Simulation summary

| Compound | Symmetry | Theory | Result |
|---|---|---|---|
| BaSn₂O₃ | C2/c | r2SCAN | EFG tensor eigenvalue V_zz for Ba -14.7 ×10²¹ V/m²; asymmetry parameter of the electric field gradient at Ba 0.72; size of the Ba NMR quadrupolar coupling C_Q 84.1 MHz; max. NQR freq. (Ba) 45.5 MHz; EFG tensor eigenvalue V_zz for Sn -25.5 ×10²¹ V/m²; asymmetry parameter of the electric field gradient at Sn 0.43 |
| Er₂Cu₂In | P4/mbm | r2SCAN | bulk modulus B 82 GPa |
| BaFeBP₂O₉ | P1̄ | r²SCAN+U | per-atom electron population of the occupied Ba(5p) states 6.0; occupied Ba 5p band center relative to the valence band maximum -10.73 eV; per-atom electron population of the occupied Fe(3d) states 5.6; occupied Fe 3d band center relative to the valence band maximum -5.48 eV; per-atom electron population of the occupied B(2p) states 1.1; occupied B 2p band center relative to the valence band maximum -6.32 eV |
| Y2Ag3BiS6 | C2/m | r2SCAN | E_f -1.12 eV/atom |
| high-temperature BaSiO₃ | - | GW (G0W0@r²SCAN) | calculated band gap E_g 7.58 eV |
| ScZr₂ | Cmcm | r2SCAN | size of the Zr NMR quadrupolar coupling C_Q 21.5 MHz; max. NQR freq. (Zr) 6.33 MHz |
| Ca4CrCo2C5 | C2/m | r2SCAN | per-atom electron population of the occupied Cr(3d) states 5.0; occupied Cr 3d band center relative to the Fermi level -1.99 eV; per-atom electron population of the occupied Co(3d) states 8.0; occupied Co 3d band center relative to the Fermi level -1.39 eV; per-atom electron population of the occupied C(2p) states 3.5; occupied C 2p band center relative to the Fermi level -4.44 eV |
| YMg₉Ag₃ | C2/m | r2SCAN | second-order elastic constant C46 -0.9 GPa |